Calculations on hexagonal BaAuAs (P-6m2) with DFT (r2SCAN) yield a DOS near EF (about ±0.4 eV) of 0.190 states/eV per atom.
Calculations on monoclinic Pd2CuSn2 (C2/m) with HSE12s yield a DOS near EF (about ±0.4 eV) of 0.234 states/eV per atom.